{"formula": "β-Ga2O3", "sg": "C2/m", "case": "Sr on Ga's site, charge 0, spin 1/2, on the Ga site with 6 O at a mean 2.00 Å, about C1 symmetry, nucleus: Ga with 4 O at 1.81 to 1.90 Å, 1.9 Å from the atom with the most spin", "xc": "DFT-HSE06", "remark": "a lower, rearranged state exists; the isotropic part lacks core polarization", "isotropic hyperfine parameter a(⁶⁹Ga) [MHz]": -61.4, "⁶⁹Ga anisotropic hyperfine parameter b (A∥ = a + 2b) [MHz]": 1.23}
{"formula": "alpha-GaN", "case": "Mn_Ga–Ca_Ga, charge -1, spin 2, about Cs symmetry, nucleus: Ga with 4 N at 1.90 to 1.96 Å, 3.29 Å from the atom with the most spin, mean of 2 alike", "xc": "DFT-HSE06", "remark": "the isotropic part lacks core polarization", "isotropic hyperfine parameter a(⁶⁹Ga) [MHz]": 11.0, "⁶⁹Ga anisotropic hyperfine parameter b (A∥ = a + 2b) [MHz]": 0.71}
{"formula": "zinc-blende GaAs", "sg": "F-43m", "case": "Cr on Ga's site, charge -1, spin 2, about Cs symmetry, nucleus: Ga with 4 As at 2.44 to 2.47 Å, 3.99 Å from the atom with the most spin, mean of 4 alike", "xc": "PBEsol on HSE06 geometries", "remark": "the isotropic part lacks core polarization", "isotropic hyperfine parameter a(⁶⁹Ga) [MHz]": 33.4, "⁶⁹Ga anisotropic hyperfine parameter b (A∥ = a + 2b) [MHz]": 0.45}